Simulation summary

- Na2U2O7 (C2/m): r2SCAN meta-GGA average net Bader charge per Na atom 0.91 e, average net Bader charge per U atom 3.00 e, average net Bader charge per O atom -1.12 e
- WNi9Zn2 (P4/mmm): r2SCAN meta-GGA 5d-projected electron count per W site in the occupied bands 5.1, centroid of the occupied W 5d PDOS (E_F = 0) -4.00 eV, 3d-projected electron count per Ni site in the occupied bands 8.9, centroid of the occupied Ni 3d PDOS (E_F = 0) -2.10 eV, 3d-projected electron count per Zn site in the occupied bands 10, centroid of the occupied Zn 3d PDOS (E_F = 0) -7.27 eV
- V4Ru5Ir (C2/m): r2SCAN meta-GGA minimum V–Ru interatomic distance 2.46 angstrom, minimum V–Ir interatomic distance 2.56 angstrom
- Sc4MgZn3 (P4/mmm): r2SCAN meta-GGA 3d-projected electron count per Sc site in the occupied bands 2.1, centroid of the occupied Sc 3d PDOS (E_F = 0) -1.43 eV, 3d-projected electron count per Zn site in the occupied bands 9.9, centroid of the occupied Zn 3d PDOS (E_F = 0) -7.25 eV
- Rh5CuZn6 (Immm): r2SCAN meta-GGA Drude plasma frequency 5.13 eV, Fermi velocity v_F (rms) 5.69 ×10⁵ m/s, resistivity–mean free path product (ρλ) 12.2 ×10⁻¹⁶ Ω m², minimum plasma energy ħω_p 4.79 eV, maximum plasma frequency 5.61 eV, product of bulk resistivity and mean free path (ρ_0λ) along the optimal axis 10.7 ×10⁻¹⁶ Ω m²
- C3H10Cl2N2 (P2_1/c): r2SCAN+rVV10 E_above_hull 298 meV/atom, cohesive energy per atom 3.69 eV per atom, calculated density 1.53 g/cm3
- CaIrSi2 (Cmcm): r2SCAN meta-GGA PDOS(E_F) of calcium 3d orbitals per eV per atom of Ca 0.29, PDOS(E_F) of iridium 5d orbitals per eV per atom of Ir 0.39, PDOS(E_F) of silicon 3p orbitals per eV per atom of Si 0.31
- Ir3Ga4 (R-3m): r2SCAN meta-GGA theoretical band gap including spin-orbit coupling 0.00 eV
- FeRu5Al6 (Immm): r2SCAN meta-GGA electronic density of states at the Fermi level N(E_F) 0.29 per eV per atom
- Nb2PtZn3 (P63/mmc): r2SCAN meta-GGA ρλ along the worst axis 20.0 ×10⁻¹⁶ Ω m²
- K7ZrP4 (Pmn21): r2SCAN+rVV10 atomic volume 30.8 Å^3/atom
- MgHg3Se4 (P-43m): r2SCAN+rVV10 electron effective mass for density of states calculations 0.040 m_0, effective density of states at the conduction band edge at 300 K 2e+17 per cm³, splitting between the lowest and second-lowest conduction bands 2.48 eV, hole effective mass 0.80 m_0, valence-band density-of-states effective mass 2.3 m_0, valence-band effective DOS at 300 K 9e+19 per cm³
- Ac2CdTcO6 (C2/m): r2SCAN meta-GGA E_above_hull 0.0 meV/atom, cohesive energy per atom 5.79 eV per atom, calculated density 8.81 g/cm3, E_form (SOC) -2.647 eV per atom
- AuSn2P (R3m): r2SCAN meta-GGA L* value 89, a* 0.00, CIELAB yellow-blue coordinate b* 2, metric chroma C*_ab 2
- La2SnBi5 (Cmmm): r2SCAN+rVV10 real part of the dielectric function at 633 nm -14, ε_2 at 633 nm 24
- Sr3NiNb2O9 (P-3m1): HSE06 hybrid DFT theoretical min. direct gap 4.28 eV
- MgRhCuGa (F-43m): r2SCAN meta-GGA 4d-projected electron count per Rh site in the occupied bands 8.7, centroid of the occupied Rh 4d PDOS (E_F = 0) -2.59 eV, 3d-projected electron count per Cu site in the occupied bands 9.8, centroid of the occupied Cu 3d PDOS (E_F = 0) -3.51 eV, 4s-projected electron count per Ga site in the occupied bands 1.3, centroid of the occupied Ga 4s PDOS (E_F = 0) -7.48 eV
- MnGa2Se4 (I-42m): r2SCAN shifted to the HSE06 gap theoretical absorption onset relative to the band gap 0.13 eV, photon energy at which the direct absorption coefficient reaches 10 μm⁻¹ 3.24 eV, direct optical absorption coefficient α at λ = 589 nm 1.3 per μm, ideal PCE at 0.5 μm absorber thickness (direct transitions only) 19.4 %
- FePt2 (P-62m): r2SCAN meta-GGA unscreened Drude plasma frequency ħω_p 5.53 eV, lowest principal unscreened plasma frequency 4.21 eV, Q_LSP (−ε′/ε″) at 633 nm 0.09, solar absorptivity of the opaque material 37 %, visible light transmittance of a 10 nm film 20 %, width of the hyperbolic region 0.00 eV
- BaPtIn5 (P4/mmm): r2SCAN meta-GGA unscreened Drude plasma frequency ħω_p 5.19 eV, lowest principal unscreened plasma frequency 4.57 eV, energy of the lowest plasmon mode 11.39 eV, Q_LSP (−ε′/ε″) at 633 nm 0.75, solar absorptivity of the opaque material 32 %, visible light transmittance of a 10 nm film 24 %
- La2Pt3AuAs4 (P-4m2): r2SCAN meta-GGA mean imaginary part of the interband dielectric function from 800 to 2500 nm 31
- Bi4As2S3 (P-3m1): r2SCAN+rVV10 shifted to the HSE06 gap theoretical absorption onset relative to the band gap 0.26 eV, photon energy at which the direct absorption coefficient reaches 10 μm⁻¹ 1.38 eV, direct optical absorption coefficient α at λ = 589 nm 80 per μm, ideal PCE at 0.5 μm absorber thickness (direct transitions only) 23.7 %
- YIrPO (P4/nmm): r2SCAN meta-GGA L* value 64, a* 0.00, CIELAB yellow-blue coordinate b* -7, metric chroma C*_ab 7
- Cs6Au2I2Cl (C2/m): r2SCAN+rVV10 enthalpy of formation -1.12 eV per atom